## YRh2GaSi (space group P4/nmm, No. 129), neutral Ga self-interstitial, 30-atom cell
r²SCAN results
maximum atomic displacement in the host lattice: 0.984 Å

## Ca2CdI6 (space group P-31m, No. 162), neutral Ca self-interstitial, 27-atom cell
r²SCAN+D3(BJ) results
maximum atomic displacement in the host lattice: 0.412 Å

## Ag5Ge2O6 (space group P-31m, No. 162), neutral Ge on the Ag site (10-fold site), 39-atom cell
r²SCAN results
maximum atomic displacement in the host lattice: 0.104 Å

## Ba3In3Ga2 (space group P63/mmc, No. 194), neutral In vacancy, 32-atom cell
r²SCAN results
maximum atomic displacement in the host lattice: 0.190 Å

## Y8PSe4S3 (space group R-3m, No. 166), neutral interstitial C atom, 32-atom cell
r²SCAN results
maximum atomic displacement in the host lattice: 0.498 Å

## Cs2NaFeBr6 (space group I4/mmm, No. 139), neutral Br vacancy, 30-atom cell
GGA-PBEsol results
remark: not the ground state
maximum atomic displacement in the host lattice: 0.528 Å

## V2ReMoS8 (space group Pmm2, No. 25), neutral interstitial O atom, 24-atom cell
r²SCAN+rVV10 results
maximum atomic displacement in the host lattice: 0.628 Å

## NbO-type WN, neutral interstitial H atom, 48-atom cell
r²SCAN results
maximum atomic displacement in the host lattice: 0.158 Å

## RbNiBr3 (space group P63/mmc, No. 194), neutral interstitial F atom, 30-atom cell
r²SCAN results
remark: not the ground state
maximum atomic displacement in the host lattice: 0.228 Å

## LaAu6Si2 (space group P4/mmm), neutral La interstitial, 36-atom cell
r²SCAN results
maximum atomic displacement in the host lattice: 3.589 Å

## CdO (space group P63mc, No. 186), neutral interstitial H atom, 32-atom cell
r²SCAN results
maximum atomic displacement in the host lattice: 0.718 Å

## ZnSi3O7 (space group Cc, No. 9), neutral Zn self-interstitial, 44-atom cell
r²SCAN results
maximum atomic displacement in the host lattice: 1.617 Å

## KCu2TaSe4 (space group Pm), neutral Ar interstitial, 32-atom cell
r²SCAN results
maximum atomic displacement in the host lattice: 1.504 Å

## Co3Ni4Cu (space group P2/m), neutral C interstitial, 32-atom cell
r²SCAN results
maximum atomic displacement in the host lattice: 0.184 Å

## AlBNP (space group R3m, No. 160), neutral B vacancy, 64-atom cell
r²SCAN+D3(BJ) results
maximum atomic displacement in the host lattice: 0.240 Å

## Heusler ZrAu2In (space group Fm-3m, No. 225), neutral interstitial H atom, 32-atom cell
r²SCAN results
maximum atomic displacement in the host lattice: 0.197 Å

## Ti6Sn2O (space group P-3m1), neutral Sn interstitial, 27-atom cell
r²SCAN results
maximum atomic displacement in the host lattice: 2.160 Å

## BaCuO2 (space group P3121), neutral Ba vacancy, 36-atom cell
r²SCAN results
maximum atomic displacement in the host lattice: 0.283 Å

## Ba2HgAsSb (space group P-1), neutral As vacancy, 30-atom cell
r²SCAN results
maximum atomic displacement in the host lattice: 0.690 Å

## Zr2N2O (space group I4/mmm, No. 139), neutral N self-interstitial, 25-atom cell
r²SCAN results
maximum atomic displacement in the host lattice: 0.442 Å

## Ba2YAg3Bi4 (space group P-4m2, No. 115), neutral interstitial H atom, 30-atom cell
r²SCAN results
maximum atomic displacement in the host lattice: 0.430 Å

## Sr2Pt4Si3 (space group C2, No. 5), neutral Sr on the Pt site (4-fold site), 36-atom cell
r²SCAN results
remark: doubtful: the cells may differ in a second way, such as a distortion that only some of them made, so their differences needn't come from the stated change
maximum atomic displacement in the host lattice: 0.318 Å

## Ba2TiSnO6 (space group Fm-3m), neutral Ti interstitial, 40-atom cell
r²SCAN results
maximum atomic displacement in the host lattice: 1.884 Å

## Pb2CdSn2S5 (space group C2/m), neutral Sn-on-Pb antisite, 30-atom cell
HSE results
remark: doubtful: the cells may differ in a second way, such as a distortion that only some of them made, so their differences needn't come from the stated change
maximum atomic displacement in the host lattice: 0.378 Å

## ScPd6Sb (space group P4/mmm, No. 123), neutral interstitial O atom, 32-atom cell
r²SCAN results
maximum atomic displacement in the host lattice: 0.337 Å

## Pt2B (space group Fddd, No. 70), neutral interstitial H atom, 24-atom cell
r²SCAN results
maximum atomic displacement in the host lattice: 0.053 Å

## Cs2GeSe4 (space group P-1), neutral Xe interstitial, 28-atom cell
r²SCAN results
maximum atomic displacement in the host lattice: 0.437 Å

## BaSr2Ag6 (space group P6/mmm, No. 191), neutral Ag self-interstitial, 27-atom cell
r²SCAN results
maximum atomic displacement in the host lattice: 1.127 Å

## ScTi2InC (space group P4/mmm), neutral C interstitial, 30-atom cell
r²SCAN results
maximum atomic displacement in the host lattice: 0.178 Å

## Ti2ZnO (space group P21/m, No. 11), neutral interstitial N atom, 32-atom cell
r²SCAN results
maximum atomic displacement in the host lattice: 0.218 Å

## BeZn5S3Se3 (space group Cm, No. 8), neutral Be self-interstitial, 36-atom cell
HSE results
maximum atomic displacement in the host lattice: 1.467 Å

## LaYFe2CGe2 (space group Cm, No. 8), neutral interstitial H atom, 28-atom cell
r²SCAN results
maximum atomic displacement in the host lattice: 0.115 Å